Computed values

Formula & Symmetry & System & Method & Remark & Result \\
\hline
clean (111) surface of platinum & - & reaction Ru(tmm)(CO)3 → C7H5O3Ru* + H* (by C-H scission; Ru(tmm)(CO)3 = tricarbonyl(trimethylenemethane)ruthenium), supercell area of 1.07 nm² & rev-vdW-DF2//r2SCAN+rVV10 & not checked against measurements; its electronic state is in doubt & energy of the adsorbed products relative to the separated reactants -2.88 eV \\
OH-terminated amorphous SiO2 (4.1 OH nm⁻²) & - & F atom (bonded to B; one of 2 alike) of intact adsorbed BF3, adsorbate coverage of 0.69 per nm² & HSE06 ΔSCF on r2SCAN+rVV10 geometries & its lab check passed, but had no case like this; one small patch, and a learned potential made the glass; the surface is metastable, as it has a lower form; at best metastable, as a reacted form is lower & F 1s XPS binding energy referred to the vacuum level of the surface before adsorption and calibrated to a single measured peak 692.23 eV \\
an isolated pair of neutral Ne and Mn atoms & - & lowest electronic state found, relative to the separate atoms & scalar-relativistic MP2 & not checked against measurements & interaction energy ΔE_int at 1.5 Å 5.624 eV; interaction energy ΔE_int at 1.6 Å 3.816 eV; interaction energy ΔE_int at 1.8 Å 1.929 eV; interaction energy ΔE_int at 2 Å 1.089 eV; interaction energy ΔE_int at 2.2 Å 0.658 eV; interaction energy ΔE_int at 2.4 Å 0.408 eV \\
SiClCH3(ads) → SiCH3(ads) + Cl(ads) on Si-terminated NiSi2(111) & - & - & r2SCAN+rVV10//rev-vdW-DF2 & not checked against measurements & surface reaction energy ΔE, each adsorbate in its own cell -0.33 eV \\
clean (0001) surface of cobalt & - & HfCl4 adsorbed on a full inhibitor layer of aniline (bound by aniline → C6H6N* + ½ H2; 2.0 per nm²), supercell area of 1.47 nm² & transition-state theory on r2SCAN+rVV10 & not checked against measurements; the inhibitors move aside, over an unknown barrier; with estimated vibrations & Arrhenius activation energy of molecular desorption at 250 °C 2.06 eV; log10 of the desorption prefactor of the molecularly adsorbed species in s⁻¹ at 250 °C 17.5; log10[k_des,mol (s⁻¹)] at 150 °C -7.0; log10[k_des,mol (s⁻¹)] at 250 °C -2.3; log10[k_des,mol (s⁻¹)] at 350 °C 0.9 \\
non-crystalline InGaZnO4 formed by cooling at 270 kelvin per picosecond & - & Zn atom (bonded to 4 O; 3.58 Å from the defect) at an O vacancy (charge 0; the missing O was bonded to 1 In and 2 Zn; nearest metals Zn at 1.7 Å, Zn at 1.7 Å, In at 2.5 Å, Ga at 3.6 Å and Zn at 3.6 Å) & HSE06 on r2SCAN geometries & such values missed their lab check; a learned potential made the glass & zinc-67 quadrupolar coupling C_Q 24.4 MHz \\
amorphous In-Ga-Zn oxide (In:Ga:Zn = 3:1:1) & - & O atom (bonded to 1 In and 2 Ga; 3.64 Å from the defect) at interstitial H (charge +1; as a hydroxyl; nearest metals In at 2.6 Å, Zn at 2.7 Å, In at 2.7 Å, Ga at 2.7 Å and In at 2.8 Å) & r2SCAN & not checked against measurements; a learned potential made the glass; without the cell's charged background, about 0.2 eV higher per unit of positive charge; with the core hole its sign may differ & initial-state ΔBE(O 1s) vs. the O mean in the defect-free film 0.47 eV; initial-state oxygen 1s core-electron binding energy minus that of the same atom without the defect 0.03 eV \\
SiH2(NHtBu)2 adsorbed on hydroxylated α-Al2O3(0001), with 15.3 bridging OH per nm² & - & molecularly adsorbed at 0.73 per nm² & r2SCAN+rVV10 & not checked against measurements & adsorption energy, negative when adsorption is favourable -0.99 eV \\
amorphous SiO2 capped with amorphous Al2O3 & - & model's 29 Al atoms bonded to four O in the amorphous Al2O3 in a stack & PBEsol on HSE06 geometries & atoms' shifts narrowly missed their lab check; one small model of the interface; the frozen core made Al's shifts 12% off in test molecules & avg. initial-state Al 2p CLS vs. mean BE in the a-Al2O3 interior -0.03 eV; minimum initial-state ΔBE(Al 2p) vs. mean line in the a-Al2O3 interior -0.79 eV; highest initial-state Al 2p binding energy shift with respect to the average inside the a-Al2O3 0.51 eV \\
lithium metaniobate (LiNbO3) & R3c & LiNbO3 prototype, uniaxial deformation normal to the (11-20) plane, zero transverse strain & r2SCAN & - & volume change at 1.2% tensile strain 1.2 %; volume change at 3% tensile strain 3.0 %; volume change at 6% tensile strain 6.0 %; volume change at 7.5% tensile strain 7.5 %; volume change at 8.1% tensile strain 8.1 %; volume change at 9% tensile strain 9.0 % \\
4H-carborundum & P63mc & Mo dopant on a C site (Mo_C), 4H structure, Mo relaxed to an interstitial-like position next to the vacant hexagonal carbon site, defect charge +2, 1×10²⁰ defects per cm³, excluding scattering by free carriers & HSE06 (partly with r2SCAN force constants) + T-matrix and Boltzmann transport & the same calculation in r2SCAN missed its lab check on dopants that give free carriers; the defect's scattering is probably a little low; from a small supercell, whose images affect the defect strongly & in-plane (⊥ c) lattice thermal conductivity at 300 K 130 W/mK; lattice contribution to the thermal conductivity in the c direction at 300 K 120 W/mK \\
gas-phase dissociative ionization e⁻ + Zr(NMe2) → Zr + NMe2⁺ + 2 e⁻ & - & - & B2GP-PLYP-D3(BJ)//ωB97X-D3(BJ) & not checked against measurements; a ground state's spin is unsure; an atom's spin-orbit lowering may be too small; the ion is taken intact, though it has a lower isomer & thermodynamic threshold (T = 0 K) 12.35 eV \\